Calculated properties

Li2Pt3B in P4332, (111) surface by r2SCAN => surface energy 1.39 J/m²
(001) Cs3SbI surface in C2/m by the study of adsorption in HSE06+D4 (starting from r2SCAN+rVV10's structures) => adsorption energy of CO by HSE06+D4 -0.18 eV